amorphous phase of In-Ga-Zn-O with 1:1:4 cation stoichiometry, O atom (bonded to 1 Ga and 3 Zn; 3.57 Å from the defect) at interstitial H (charge -1; as H on metal; nearest metals Zn at 1.6 Å, Zn at 1.7 Å, Ga at 3.0 Å, Ga at 3.1 Å and Zn at 3.6 Å); r²SCAN (remark: not checked against measurements; a learned potential made the glass; usually not the lowest form at this charge; without the cell's charged background, about 0.2 eV higher per unit of positive charge; with the core hole its sign may differ); initial-state contribution to the O 1s binding energy shift from the average over O atoms in the defect-free film: 0.35 eV; O 1s binding energy shift in the initial-state approximation, relative to the same atom without the defect: 0.03 eV
dissociation of hexafluoroacetylacetonate from TiCl₃(hfac) in the gas phase, hfac: hexafluoroacetylacetonato; ωB97M-V//ωB97X-D3(BJ) (remark: not checked against measurements); BDE at 0 K: 3.52 eV
an extra Sn atom in hydrogenated amorphous carbon (a-C:H) with 36% H, mean over cells' lowest sites; HSE06 on r²SCAN geometries (remark: not checked against measurements; the glass is a bond-switching model; charge or spin leaves the guest in some cells); (+/0) level relative to the valence band maximum: 0.21 eV
WO(NH₂)F₃···NH₃ precursor complex on the gas-phase protolysis pathway to WO(NH₂)₂F₂ + HF, spin-zero state; PW6B95-D3(BJ)//ωB97X-D3(BJ) (remark: not checked against measurements); enthalpy relative to the separated reactants at 298 K: -94.2 kJ mol⁻¹
baddeleyite (zirconium oxide), Co_Zr defect, charge +2, spin 5/2, about C1 symmetry, nucleus: O with 1 Co at 2.08 Å and 3 Zr at 2.11 to 2.23 Å, 2.08 Å from the atom with the most spin; PBEsol on HSE06 geometries (remark: a lower, rearranged state exists; the ground state is unsure; another electronic state than HSE06's); a_iso(¹⁷O): -11.3 MHz; ¹⁷O dipolar hyperfine coupling T (A∥ = a_iso + 2T): -3.61 MHz; nuclear quadrupole coupling constant of ¹⁷O: -2.39 MHz; ∫(ρ↑ − ρ↓) dV over the atom's Voronoi cell: 0.130 electrons
Al(N(CH3)2)2(acac) adsorbed on Al-terminated Ni2Al3(10-11), acac: acetylacetonate; RPBE//rev-vdW-DF2 (remark: the same calculation in rev-vdW-DF2 missed its lab check on binding energies); harmonic-oscillator adsorption free energy at 10 Pa, 200 °C: 0.53 eV; harmonic-oscillator adsorption free energy at 10 Pa, 300 °C: 0.89 eV; harmonic-oscillator adsorption free energy at 10 Pa, 400 °C: 1.25 eV
Si(100)-(2×1), with one H on each dimer atom, band of the umbrella of CH3 bonded to O (3 modes per cell) at the reacting site after the step Si-H* + Hf(OMe)4 → Si-Hf(OMe)3* + MeOH, 1.2 nm² cell; r²SCAN+rVV10 (remark: the product may have lower forms); harmonic band position averaged over modes with intensities as weights: 1471 cm⁻¹; harmonic wavenumber ν̃ of the deuterated analogue (D instead of H): 1104 cm⁻¹
pristine β-Si₃N₄(0001), Si atom (in Cl2Si; bonded to 2 Cl, and to 3 N of the surface) of the adsorbed product of the step SiCl3* → SiCl2* + Cl* (earlier: Si2Cl6 dissociates at its bond to SiCl3; SiCl3 = trichlorosilyl), adsorbed at an areal density of 0.67/nm²; HSE06 ΔSCF on r²SCAN+rVV10 geometries (remark: its lab check passed, but had no case like this; the surface is metastable, as it has a lower form; the product may have lower forms); Si 2p3/2 BE (vs. E_vac of the adsorbate-free surface, one-point calibration to experiment): 109.19 eV; XPS chemical shift of Si 2p3/2 from the substrate component: 2.38 eV
monoclinic HfO2 in P21/c, Sn on Hf's site next to Sn on Hf's site, charge -1, spin 1/2, about C1 symmetry, nucleus: Hf with 7 O at 2.06 to 2.24 Å, 4.0 Å from the atom with the most spin; PBEsol on HSE06 geometries (remark: this charge is never the stable one; the isotropic part lacks core polarization); isotropic component of the ¹⁷⁷Hf hyperfine tensor: 10.9 MHz; dipolar ¹⁷⁷Hf hyperfine coupling constant T (A∥ = a_iso + 2T): 0.96 MHz
(Mg, Ti) co-doped layered hexagonal AlN with 16.7% Mg and 16.7% Ti on the cation sites, layers held flat, on a wurtzite-phase (0001) template at +3% epitaxial strain, single quasirandom Al₃₂Mg₈Ti₈N₄₈ supercell; LDA (remark: not checked against measurements); energy referenced to the wurtzite film: 32.7 meV per formula unit
reaction Ta((CH3)3CN)* → Ta* + (CH3)3CN* on Al-terminated Al3Ta(110) precovered with 17.2 Al per nm², lateral cell area: 1.4 nm²; harmonic transition-state theory on RPBE//rev-vdW-DF2 (remark: the surface itself rearranges; an adsorbed state may be short-lived; the barrier may be far too high, as the path may not begin at the reactant's lowest pose; a lower path, on which other bonds change too, may exist; only an estimate, as no saddle converged); log10 of the reverse reaction rate per site in s⁻¹ at unit coverages and 300 °C: -1.7
α-cristobalite SiO₂(101) slab terminated by 2.4 Me3SiO and 2.4 OH groups per nm² of surface, C atom (in a molecule with no bond to the surface; bonded to H, O and C) of intact adsorbed butanal, adsorbed at an areal density of 0.61/nm²; HSE06 ΔSCF on r²SCAN+rVV10 geometries (remark: its lab check passed, but had no case like this; one of several forms of this termination; at best metastable, as a reacted form is lower; less sure, as electrons probably drifted into a level that the hole pulls down); C 1s BE (vs. E_vac of the adsorbate-free surface, one-point calibration to experiment): 292.97 eV
the reaction CH3CH2I* → C2H5* + I* on Ru(0001) precovered with 1.9 (Cp) per nm², 1.59 nm² cell; harmonic transition-state theory on optB88-vdW//rev-vdW-DF2 (remark: the same calculation in rev-vdW-DF2 missed its lab check on clean surfaces' barriers; any barrier to entering the layer is left out; further bonds break past the saddle); log10 γ (reaction probability per gas-phase collision with the surface, no blocking by the layer, 300 °C): 0.0
amorphous Ga₂O₃, Ga atom (bonded to 6 O; 4.00 Å from the defect) at an O vacancy holding one H (charge -1; as H on metal; the missing O was bonded to 3 Ga; nearest metals Ga at 1.7 Å, Ga at 1.7 Å, Ga at 2.0 Å, Ga at 3.3 Å and Ga at 3.3 Å); HSE06 on r²SCAN geometries (remark: such values missed their lab check; a learned potential made the glass; metals trap two of the electrons); C_Q(⁷¹Ga): 20.4 MHz
Mo in Im-3m, ordered alloy with As on 1 of 16 Mo sites, neutral Mo15As cell of symmetry Pm-3m, in tension along [100], other stresses relaxed; RPBE; σ_true at 1% tensile strain: 2.82 GPa; σ_true at 2.5% tensile strain: 6.67 GPa; σ_true at 5% tensile strain: 12.2 GPa; σ_true at 7.5% tensile strain: 16.7 GPa; σ_true at 10% tensile strain: 20.0 GPa; σ_true at 12.5% tensile strain: 21.5 GPa
clean Ir(111), N atom (bonded to 2 C and Hf, and to Ir of the surface; one of 2 alike) of intact adsorbed HfCp(NMe2)3, adsorbed at an areal density of 0.98/nm²; RPBE ΔSCF on r²SCAN+rVV10 geometries (remark: not checked against measurements; partly dissociated, with a bond stretched by over 18%); core-level N 1s binding-energy shift (relative to N bonded to 2 C and Hf in gaseous HfCp(NMe2)3, a mean over 3 such atoms, after adding the adsorbate-free surface's work function): 0.79 eV
GaAs in F-43m, Ge on As's site at the As core of the 30° Shockley partial, Burgers vector 1/6⟨112⟩, line along ⟨110⟩, glide plane (111), core structure: glide set, with its core atoms paired along the line, one defect per 16.0 Å of line; r²SCAN; d_NN(Ge) at the dislocation core, q = -1: 2.38 Å; net atomic charge of Ge at the dislocation core from Löwdin population analysis, charge state -1: -0.04 e; distance from the dislocation core center to the most stable site, q = -1: 1.0 Å; excess Voronoi volume, in the undecorated dislocation core, of the lowest-energy site for defect charge -1: 5.3 %
interstitial H in amorphous In-Ga-Zn-O with an In:Ga:Zn atomic ratio of 2:1:1, structure 4, 171 atoms per cell; HSE06 + transition-state theory with r²SCAN prefactors (remark: a learned potential made the glass; the activation energy is too high, to judge by measurements); log10(D [cm²/s]) (q = +1, T = 100 °C): -16.6
V_O + H near the interface of amorphous SiO₂ on beta-Ga₂O₃(2̄01), 1.0 Å into β-Ga₂O₃ from interface 1; HSE (remark: one site in one model; the passivant doesn't stay bonded at the defect; an unsure charge correction; its depth differs with its charge; not checked against measurements); binding energy (positive if bound) relative to interstitial H 5.9 Å into the amorphous SiO2 (Fermi level at the VBM of β-Ga2O3): 0.62 eV; binding energy (positive if bound) relative to interstitial H 5.9 Å into the amorphous SiO2 (Fermi level at mid-gap of β-Ga2O3): 0.62 eV
GaN (gallium mononitride), Si_Ga–Vac_Ga center, charge 0, C1 symmetry, local vibrational mode: the 3rd highest of 7, mainly a stretch of N-Si; r²SCAN (remark: the ground state's spin is unsure; may lie within the host's longitudinal optical band); change in harmonic wavenumber when the defect's silicon-28 atom is replaced by silicon-30: -3.4 cm⁻¹
vacant N site near the interface of Si₃N₄ on both polar faces of Al₀.₂₅Ga₀.₇₅N, interface 1: metal-face Al₀.₂₅Ga₀.₇₅N(0001)/Si₃N₄, 3.9 Å into Al₀.₂₅Ga₀.₇₅N; TASK (remark: one site in one model; the same calculation in HSE06 missed its lab check); E_t − E_v (+3/+1), Al₀.₂₅Ga₀.₇₅N: 0.11 eV; E_t − E_v (+1/0), Al₀.₂₅Ga₀.₇₅N: 2.58 eV; E_t − E_v (0/-1), Al₀.₂₅Ga₀.₇₅N: 2.87 eV
otherwise adsorbate-free InSb(110) surface, reaction AsH3(g) + CH3* → AsH2* + CH4(g) (exchange with a surface group; the molecule's H atom bonds to the surface group's C atom, and the rest of the molecule stays on the surface) at a surface In atom, neighbouring Sb site occupied by H, cell area 1.80 nm²; r²SCAN+rVV10; transition-state Bader charge of the reacting In atom: 0.72 e; transition-state Bader charge of the reacting C atom: -0.41 e; transition-state Bader charge of the reacting As atom: 0.28 e; transition-state Bader charge of the reacting H atom: 0.14 e
amorphous Ga-Zn oxide (Ga:Zn = 1:2), O atom (bonded to 1 Ga and 3 Zn; 2.48 Å from the defect) at an O vacancy (charge 0; the missing O was bonded to 1 Ga and 2 Zn; nearest metals Zn at 1.3 Å, Ga at 1.6 Å, Zn at 2.2 Å, Zn at 3.4 Å and Ga at 3.4 Å); LAK on r²SCAN geometries (remark: such values missed their lab check; a learned potential made the glass); ¹⁷O quadrupolar coupling constant C_Q: 2.52 MHz
otherwise adsorbate-free InN(101̄0) surface, reaction H* + H* → H2(g) (recombinative desorption) at two top atoms that face each other across a trough (In-H and N-H), lateral cell area of 1.61 nm²; r²SCAN+rVV10 (remark: this method missed its lab check on barriers); E_a: 1.53 eV; activation energy of the reverse reaction starting from the adsorbed products: 0.05 eV; overall kinetic barrier for reaction and desorption (largest cumulative climb between any state and a later one): 1.63 eV